First-principles data

SiGe11 [C222] by PBEsol (remark: doubtful: the gap is so narrow that the bands may be crossed or inverted) → calculated band gap 0.13 eV
Sn4SeS3Te4 [No. 8] by rev-vdW-DF2 → calculated band gap 0.00 eV
Ga4P3Bi [I-42m] by SOGGA11 → calculated band gap 0.27 eV
InZnGeAs3 [No. 8] by optB88-vdW → calculated band gap 0.00 eV
Fe2AsBr [No. 160] by PBEsol (remark: not the ground state) → calculated band gap 0.00 eV
PbFI, nanosheet, in-plane uniaxial ε = -1%, ⊥ shortest lattice translation by LDA → calculated band gap 2.14 eV
Ga3Al3Mn2 [No. 21] by HISS → calculated band gap 0.00 eV
Ga4P3N [Pm-3m], on the lattice of Ga4As3N by HSE06 → calculated band gap 0.00 eV
Cd4MgHgSe4Te2 [Pmm2], at 6 GPa by optB88-vdW → calculated band gap 0.50 eV
FePSe [P21/c], +0.75% uniaxial strain along [001] by HSE06 → calculated band gap 1.12 eV
RhV3 [No. 223] by HSE06 → calculated band gap 0.00 eV [measured: band gap = 0 eV (A15, a metal, no gap)]
Bi2KRbCs4 [No. 174] by r2SCAN → calculated band gap 0.25 eV
Rh3Ta [No. 194], lattice fixed to that of TaCo3 by PBEsol → calculated band gap 0.00 eV
AgCsS3 [No. 15], (001)-plane biaxial strain: +2% by revM06 → calculated band gap 3.98 eV
SnRb2H5F [No. 107], [100] axis strained uniaxially by +1.5% by DD-r2SCANH → calculated band gap 4.49 eV
Sn3Cu12Sb [No. 42], lattice fixed to that of Ag12Sn3Sb by SOGGA → calculated band gap 0.00 eV
CuZnO2 [P3m1], +2% uniaxial strain along [1-100] by PBEsol → calculated band gap 0.00 eV
Ti3Y5N8 [No. 166] by PBEsol → calculated band gap 0.00 eV
CmPt2 [No. 227] by PBEsol → calculated band gap 0.00 eV
In2Al6AsPSb6 [Cm], -4.5% biaxial strain in the (001) plane, other dimensions held by PBEsol (remark: doubtful: the gap is so narrow that the bands may be crossed or inverted) → calculated band gap 0.04 eV
Mn2Te [No. 63] by PBEsol+DMFT (remark: not the ground state) → calculated band gap 0.00 eV
Ag4InGa [Cmcm], -1.5% biaxial strain in the (100) plane by HSE06 → calculated band gap 0.00 eV
Au2GeSe3 [No. 36] by M06-SX → calculated band gap 1.71 eV
BaEu2Cu6Al3 [C2/m] by HSE06 → calculated band gap 0.00 eV
hexagonal tantalum disilicide by vdW-DF3-opt1 → calculated band gap 0.00 eV [measured: band gap = 0 eV (a metal, no gap)]
SnInPtCa [No. 36], at 2 GPa by r2SCAN → calculated band gap 0.00 eV
AuK5P2 [No. 166] by r2SCAN → calculated band gap 1.51 eV
Co2Pt2Ni3 [C2/m], +0.8% uniaxial strain along [010] by r2SCAN → calculated band gap 0.00 eV
Ag2MgTeSe4 [No. 74], (010)-plane biaxial strain: +0.5% by r2SCAN → calculated band gap 0.00 eV
Sr4SeTe3 [No. 65], [100] axis strained uniaxially by -1.2% by HSE06 → calculated band gap 2.51 eV
CdIn2SnAs3P [Cm], Cm order with 50% unlike pairs by SOGGA11 → calculated band gap 0.00 eV
CaRhBr6 [R-3] by LDA → calculated band gap 0.00 eV